Computed values

compound; case; method; remark; log10 of the fractional coverage of physisorbed or chemisorbed intact molecules in equilibrium with the gas at 250 °C, not counting reactions
amorphous Si3N4 with 4.3 NH2 and 4.3 NH per 100 Å² of surface; "HfCl4 adsorbed on a full inhibitor layer of CF3COOH (bound by CF3COOH + NH2* → C2O2F3* + NH3; 3.4 per nm²), in-plane cell area 1.16 nm², pressure of the gas 10 Pa"; transition-state theory on optB88-vdW//r2SCAN+rVV10; "not checked against measurements; one patch of a glass that a learned potential made; the slab has a lower form; with estimated vibrations"; -5.0